DFT results

Within PBEsol, defect chalcopyrite CdAl2S4 [I-4] (+2% biaxial strain in the (110) plane) is found to have an E_strain of 4.276 meV per atom and a ⟨σ_∥⟩ (tension positive) of 1.632 GPa. In₄PAs₃ [Pmm2] (+2.4% (001) biaxial strain) was studied in GFN1-xTB (tight binding), where its E_strain equals 4.707 meV per atom and its ⟨σ_∥⟩ (tension positive) equals 1.152 GPa. Co₄NiSi₁₀ [R3̄m] (+2.4% (101̄0) biaxial strain) was studied in LDA (remark: doubtful), where its E_strain equals 13.74 meV per atom. InGaAsSb [P3m1] (-1% (0001) biaxial strain) was studied in PET-MAD-S 1.6 (machine-learned potential), where its E_strain equals 1.764 meV per atom and its ⟨σ_∥⟩ (tension positive) equals -0.999 GPa. Within rigid-ion Morse (force field), high-temperature clinoenstatite (magnesium metasilicate) [C2/c] (+1% biaxial strain parallel to (010), zero out-of-plane strain) is found to have an E_strain of 1.931 meV per atom and a ⟨σ_∥⟩ (tension positive) of 2.744 GPa. A sheet of NbWS4 (+3% biaxial strain in its plane) was studied in PET-OMat-S (machine-learned potential), where its E_strain equals 25.14 meV per atom and its average in-plane stress (tensile positive) equals 4.046 N/m. Within rigid-ion Morse (force field), Mg₃ZnO₄ [Pm3̄m] (+0.5% uniaxial deformation along [110]) is found to have an E_strain of 0.193 meV per atom and a uniaxial stress (tension positive) of 1.300 GPa. Al4P3As [P-4m2] (+1.5% biaxial strain in the (001) plane) was studied in GFN1-xTB (tight binding), where its E_strain equals 2.811 meV per atom and its ⟨σ_∥⟩ (tension positive) equals 1.369 GPa. Within PBE+D3(BJ), tungsten(IV) sulfide (WS₂) [P6₃/mmc] (-1.5% (0001) biaxial strain) is found to have an E_strain of 7.632 meV per atom and a ⟨σ_∥⟩ (tension positive) of -4.800 GPa. Within PBE, In₄P₃Sb [Amm2] (-1.2% uniaxial deformation along [010]) is found to have an E_strain of 0.969 meV per atom and a uniaxial stress (tension positive) of -0.891 GPa. GaAlPSb [P3m1] (+2.25% shear strain between [1-100] and [0001]) was studied in MS2, where its E_strain equals 1.208 meV per atom and its shearing stress equals 0.696 GPa. Within PBE, Mg₂STe [P3m1] (+2.4% (112̄0) biaxial strain) is found to have an E_strain of 6.688 meV per atom and a ⟨σ_∥⟩ (tension positive) of 1.609 GPa.